DFT results

Task: estimate the linear response in PBEsol result for Ag3Hg2GaO2 (P-3m1, no. 164).
Answer: electron-phonon coupling strength 0.28